reaction Ir(C2H4)2(Cp)* + O* → Ir(C2H4)2* + cyclo[CH(O)CHCHCHCH]* on Ir(100); harmonic transition-state theory on RPBE//rev-vdW-DF2 (remark: a bond is so stretched that an adsorbate may be little more than its pieces; the path may rise further; only an estimate, as no saddle converged); log10 of the backward rate constant in s⁻¹ (300 °C, per site at unit coverages): -11.9
the reaction Ru(cymene)* → Ru(cyclo[C(CH(CH3)2)CHCHC(CH2)CHCH])* + H* on Ru(0001), cymene: p-cymene; harmonic transition-state theory on optB88-vdW//rev-vdW-DF2 (remark: the same calculation in rev-vdW-DF2 missed its lab check on barriers; an adsorbate's ring lies on the surface, and has nearly left its metal); log10 of the backward rate constant in s⁻¹ (300 °C, per site at unit coverages): 2.6
RhCl(PF₃)₂* + Al* → Rh(PF₃)₂* + AlCl* step on the (211) surface of Rh; harmonic transition-state theory on optB88-vdW//rev-vdW-DF2 (remark: the same calculation in rev-vdW-DF2 missed its lab check on barriers; the barrier may be far too high, as the path may not begin at the reactant's lowest pose; the path may not begin at the reactant's pose; further bonds break past the saddle); log10 of the backward rate constant in s⁻¹ (300 °C, per site at unit coverages): 0.9
reaction Mo(CH2CHCH2)(Cp)* → Mo(Cp)* + CH2CHCH2* on Mo(110); harmonic transition-state theory on rev-vdW-DF2 (remark: this method missed its lab check on barriers; an adsorbate's ring lies on the surface, and has nearly left its metal); log10 of the backward rate constant in s⁻¹ (300 °C, per site at unit coverages): 5.5